| formula | space group | system | theory | remark | result |
|---|---|---|---|---|---|
| zinc monoselenide (ZnSe) | - | (Li<sub>Zn</sub> + N<sub>Se</sub>) complex, lowest-energy configuration for each charge state | DFT (r2SCAN) | the pair may not be bound; not checked against measurements | lowest principal value of the elastic dipole tensor for q = -2, E<sub>F</sub> = E<sub>VBM</sub> (positive = expansive) -11.2 eV; intermediate principal value of the force dipole tensor (elastic dipole, positive for dilation of the crystal) in the -2 charge state, E<sub>F</sub> at the valence band top -11.2 eV; largest eigenvalue of the defect force-dipole tensor at charge -2, with the Fermi level at the valence band edge (positive when the defect expands the lattice) -9.7 eV |
| 4H-SiC | P63mc | Be on Si's site next to Cl on C's site, in its lowest form at each charge | DFT (r2SCAN) | not checked against measurements | lowest eigenvalue of the elastic dipole tensor in charge state 0 (positive for lattice expansion) 10.6 eV; intermediate principal elastic dipole component, charge 0 (sign convention: positive = expansive) 11.1 eV; largest eigenvalue of the defect force-dipole tensor at charge 0 (positive when the defect expands the lattice) 13.5 eV |
| zircon (ZrSiO<sub>4</sub>) | - | (La<sub>Zr</sub> + N<sub>O</sub>) complex, lowest-energy configuration for each charge state | hybrid DFT (HSE06) | the pair may not be bound; not checked against measurements | lowest principal value of the elastic dipole tensor for q = -2, E<sub>F</sub> = E<sub>VBM</sub> (positive = expansive) 28.8 eV; intermediate principal value of the force dipole tensor (elastic dipole, positive for dilation of the crystal) in the -2 charge state, E<sub>F</sub> at the valence band top 28.9 eV; largest eigenvalue of the defect force-dipole tensor at charge -2, with the Fermi level at the valence band edge (positive when the defect expands the lattice) 35.2 eV |
| cubic yttrium(III) oxide | - | Ti<sub>Y</sub>, lowest-energy configuration for each charge state | hybrid DFT (HSE06) | the supercell may bias an open shell's anisotropy; not checked against measurements | lowest principal value of the elastic dipole tensor for q = -1, E<sub>F</sub> = E<sub>VBM</sub> (positive = expansive) -3.6 eV; intermediate principal value of the force dipole tensor (elastic dipole, positive for dilation of the crystal) in the -1 charge state, E<sub>F</sub> at the valence band top -3.6 eV; largest eigenvalue of the defect force-dipole tensor at charge -1, with the Fermi level at the valence band edge (positive when the defect expands the lattice) -2.1 eV |
| aluminium nitride (AlN) | - | (Y<sub>Al</sub> + Zn<sub>Al</sub>) complex, lowest-energy configuration for each charge state | hybrid DFT (HSE06) | not checked against measurements | lowest eigenvalue of the elastic dipole tensor in charge state 0 (positive for lattice expansion) 13.8 eV; intermediate principal elastic dipole component, charge 0 (sign convention: positive = expansive) 23.9 eV; largest eigenvalue of the defect force-dipole tensor at charge 0 (positive when the defect expands the lattice) 25.1 eV |
| wurtzite GaN | P63mc | interstitial Mo, in the lowest form on its migration path | DFT (r2SCAN) | the supercell may bias an open shell's anisotropy; not checked against measurements | lowest principal value of the elastic dipole tensor for q = +3, E<sub>F</sub> = E<sub>VBM</sub> (positive = expansive) 16.2 eV; intermediate principal value of the force dipole tensor (elastic dipole, positive for dilation of the crystal) in the +3 charge state, E<sub>F</sub> at the valence band top 28.1 eV; largest eigenvalue of the defect force-dipole tensor at charge +3, with the Fermi level at the valence band edge (positive when the defect expands the lattice) 29.3 eV |
| BN | F-43m | Zn on B's site next to a vacancy of B, in the lowest form on its migration path | hybrid DFT (HSE06) | the pair may not be bound; not checked against measurements | lowest principal value of the elastic dipole tensor for q = -4, E<sub>F</sub> = E<sub>VBM</sub> (positive = expansive) 36.0 eV; intermediate principal value of the force dipole tensor (elastic dipole, positive for dilation of the crystal) in the -4 charge state, E<sub>F</sub> at the valence band top 36.5 eV; largest eigenvalue of the defect force-dipole tensor at charge -4, with the Fermi level at the valence band edge (positive when the defect expands the lattice) 37.3 eV |
| C | Fd-3m | Al on C's site next to Al on C's site, in its lowest form at each charge | DD-r²SCAN | - | lowest eigenvalue of the elastic dipole tensor in charge state 0 (positive for lattice expansion) 19.3 eV; intermediate principal elastic dipole component, charge 0 (sign convention: positive = expansive) 61.9 eV; largest eigenvalue of the defect force-dipole tensor at charge 0 (positive when the defect expands the lattice) 61.9 eV |
| beta-Ga2O3 | C2/m | S on O's site next to a vacancy of O, in its lowest form at each charge | hybrid DFT (HSE06) | not checked against measurements | lowest principal value of the elastic dipole tensor for q = +2, E<sub>F</sub> = E<sub>VBM</sub> (positive = expansive) 11.4 eV; intermediate principal value of the force dipole tensor (elastic dipole, positive for dilation of the crystal) in the +2 charge state, E<sub>F</sub> at the valence band top 19.0 eV; largest eigenvalue of the defect force-dipole tensor at charge +2, with the Fermi level at the valence band edge (positive when the defect expands the lattice) 25.3 eV |
| bixbyite indium sesquioxide | - | (Zn<sub>In</sub> + Zn<sub>In</sub>) complex, lowest-energy configuration for each charge state | DFT (r2SCAN) | not checked against measurements | lowest eigenvalue of the elastic dipole tensor in charge state 0 (positive for lattice expansion) -12.6 eV; intermediate principal elastic dipole component, charge 0 (sign convention: positive = expansive) -7.1 eV; largest eigenvalue of the defect force-dipole tensor at charge 0 (positive when the defect expands the lattice) -2.5 eV |
| corundum (aluminium oxide) | - | (Ga<sub>Al</sub> + La<sub>Al</sub>) complex, lowest-energy configuration for each charge state | DD-r²SCAN | not checked against measurements | lowest eigenvalue of the elastic dipole tensor in charge state 0 (positive for lattice expansion) 23.4 eV; intermediate principal elastic dipole component, charge 0 (sign convention: positive = expansive) 42.4 eV; largest eigenvalue of the defect force-dipole tensor at charge 0 (positive when the defect expands the lattice) 42.9 eV |
| HfSiO4 | I41/amd | N on O's site next to a vacancy of O, in its lowest form at each charge | DFT (r2SCAN) | not checked against measurements | lowest principal value of the elastic dipole tensor for q = +1, E<sub>F</sub> = E<sub>VBM</sub> (positive = expansive) -1.9 eV; intermediate principal value of the force dipole tensor (elastic dipole, positive for dilation of the crystal) in the +1 charge state, E<sub>F</sub> at the valence band top 1.1 eV; largest eigenvalue of the defect force-dipole tensor at charge +1, with the Fermi level at the valence band edge (positive when the defect expands the lattice) 10.7 eV |
| elemental silicon (Si) | - | (Sb<sub>Si</sub> + N<sub>i</sub>) complex, lowest-energy configuration for each charge state | DFT (r2SCAN) | - | lowest eigenvalue of the elastic dipole tensor in charge state 0 (positive for lattice expansion) 7.5 eV; intermediate principal elastic dipole component, charge 0 (sign convention: positive = expansive) 8.3 eV; largest eigenvalue of the defect force-dipole tensor at charge 0 (positive when the defect expands the lattice) 18.8 eV |
| zinc monoxide (ZnO) | - | (N<sub>O</sub> + Na<sub>Zn</sub>) complex, lowest-energy configuration for each charge state | DD-r²SCAN | not checked against measurements | lowest principal value of the elastic dipole tensor for q = -1, E<sub>F</sub> = E<sub>VBM</sub> (positive = expansive) 4.7 eV; intermediate principal value of the force dipole tensor (elastic dipole, positive for dilation of the crystal) in the -1 charge state, E<sub>F</sub> at the valence band top 7.0 eV; largest eigenvalue of the defect force-dipole tensor at charge -1, with the Fermi level at the valence band edge (positive when the defect expands the lattice) 7.0 eV |
| CuAu-I ordered In<sub>0.5</sub>Ga<sub>0.5</sub>As | - | Sb<sub>Ga</sub>, ordered phase of the alloy, minimum-energy defect configuration at each q | DD-r²SCAN | not checked against measurements | lowest principal value of the elastic dipole tensor for q = +2, E<sub>F</sub> = E<sub>VBM</sub> (positive = expansive) 4.2 eV; intermediate principal value of the force dipole tensor (elastic dipole, positive for dilation of the crystal) in the +2 charge state, E<sub>F</sub> at the valence band top 9.3 eV; largest eigenvalue of the defect force-dipole tensor at charge +2, with the Fermi level at the valence band edge (positive when the defect expands the lattice) 9.3 eV |
| cubic boron monoarsenide | F-43m, no. 216 | Ni<sub>B</sub>, lowest-energy configuration for each charge state | DFT (r2SCAN) | not checked against measurements | lowest principal value of the elastic dipole tensor for q = -2, E<sub>F</sub> = E<sub>VBM</sub> (positive = expansive) 3.4 eV; intermediate principal value of the force dipole tensor (elastic dipole, positive for dilation of the crystal) in the -2 charge state, E<sub>F</sub> at the valence band top 11.2 eV; largest eigenvalue of the defect force-dipole tensor at charge -2, with the Fermi level at the valence band edge (positive when the defect expands the lattice) 11.2 eV |
| ordered Hf<sub>0.5</sub>Zr<sub>0.5</sub>O<sub>2</sub> | Pc, no. 7 | (N<sub>O</sub> + Y<sub>Zr</sub>) complex, ordered phase of the alloy, minimum-energy defect configuration at each q | DD-r²SCAN | not checked against measurements | lowest principal value of the elastic dipole tensor for q = +2, E<sub>F</sub> = E<sub>VBM</sub> (positive = expansive) 10.3 eV; intermediate principal value of the force dipole tensor (elastic dipole, positive for dilation of the crystal) in the +2 charge state, E<sub>F</sub> at the valence band top 18.3 eV; largest eigenvalue of the defect force-dipole tensor at charge +2, with the Fermi level at the valence band edge (positive when the defect expands the lattice) 20.5 eV |
| hexagonal La2O3 | P-3m1 | Ca on La's site next to a vacancy of La, in the lowest form on its migration path | DFT (PBEsol) | the pair may not be bound; a rival form or path lies close; not checked against measurements | lowest principal value of the elastic dipole tensor for q = -4, E<sub>F</sub> = E<sub>VBM</sub> (positive = expansive) 4.9 eV; intermediate principal value of the force dipole tensor (elastic dipole, positive for dilation of the crystal) in the -4 charge state, E<sub>F</sub> at the valence band top 7.9 eV; largest eigenvalue of the defect force-dipole tensor at charge -4, with the Fermi level at the valence band edge (positive when the defect expands the lattice) 8.3 eV |
| alpha-quartz silicon(IV) oxide | - | (P<sub>Si</sub> + Vac<sub>Si</sub>) complex, lowest-energy configuration for each charge state | DFT (r2SCAN) | the supercell may bias an open shell's anisotropy; depends on the cell's size; not checked against measurements | lowest eigenvalue of the elastic dipole tensor in charge state 0 (positive for lattice expansion) -24.5 eV; intermediate principal elastic dipole component, charge 0 (sign convention: positive = expansive) 4.4 eV; largest eigenvalue of the defect force-dipole tensor at charge 0 (positive when the defect expands the lattice) 12.9 eV |
| Si2N2O | Cmc21 | N on O's site next to a vacancy of O, in its lowest form at each charge | hybrid DFT (HSE06) | not checked against measurements | lowest principal value of the elastic dipole tensor for q = +1, E<sub>F</sub> = E<sub>VBM</sub> (positive = expansive) 5.2 eV; intermediate principal value of the force dipole tensor (elastic dipole, positive for dilation of the crystal) in the +1 charge state, E<sub>F</sub> at the valence band top 8.0 eV; largest eigenvalue of the defect force-dipole tensor at charge +1, with the Fermi level at the valence band edge (positive when the defect expands the lattice) 9.1 eV |
| HfO2 | Pca21 | Sr on Hf's site next to a vacancy of O, in its lowest form at each charge | DD-r²SCAN | the supercell may bias an open shell's anisotropy; not checked against measurements | lowest principal value of the elastic dipole tensor for q = -1, E<sub>F</sub> = E<sub>VBM</sub> (positive = expansive) 10.5 eV; intermediate principal value of the force dipole tensor (elastic dipole, positive for dilation of the crystal) in the -1 charge state, E<sub>F</sub> at the valence band top 14.3 eV; largest eigenvalue of the defect force-dipole tensor at charge -1, with the Fermi level at the valence band edge (positive when the defect expands the lattice) 16.5 eV |
| α-quartz germanium oxide | - | (S<sub>O</sub> + Vac<sub>O</sub>) complex, lowest-energy state along the hop path | DFT (PBEsol) | a rival form or path lies close; depends on the cell's size; not checked against measurements | lowest principal value of the elastic dipole tensor for q = +2, E<sub>F</sub> = E<sub>VBM</sub> (positive = expansive) -7.3 eV; intermediate principal value of the force dipole tensor (elastic dipole, positive for dilation of the crystal) in the +2 charge state, E<sub>F</sub> at the valence band top 2.0 eV; largest eigenvalue of the defect force-dipole tensor at charge +2, with the Fermi level at the valence band edge (positive when the defect expands the lattice) 7.3 eV |
| alpha-beryllium monoxide | - | (F<sub>O</sub> + Li<sub>Be</sub>) complex, lowest-energy configuration for each charge state | hybrid DFT (HSE06) | the pair may not be bound; not checked against measurements | lowest principal value of the elastic dipole tensor for q = -2, E<sub>F</sub> = E<sub>VBM</sub> (positive = expansive) 14.9 eV; intermediate principal value of the force dipole tensor (elastic dipole, positive for dilation of the crystal) in the -2 charge state, E<sub>F</sub> at the valence band top 18.8 eV; largest eigenvalue of the defect force-dipole tensor at charge -2, with the Fermi level at the valence band edge (positive when the defect expands the lattice) 29.8 eV |
| cadmium(II) telluride (CdTe) | - | W<sub>Cd</sub>, lowest-energy configuration for each charge state | DFT (r2SCAN) | not checked against measurements | lowest eigenvalue of the elastic dipole tensor in charge state 0 (positive for lattice expansion) -4.1 eV; intermediate principal elastic dipole component, charge 0 (sign convention: positive = expansive) -0.4 eV; largest eigenvalue of the defect force-dipole tensor at charge 0 (positive when the defect expands the lattice) -0.4 eV |